First-principles data

At the optB88-vdW level, Ge substituting for Cu in Cu2Al3 (P-3m1) (1 in 12) shows a density of states within about 0.4 eV of the Fermi level of 0.287 states/eV per atom.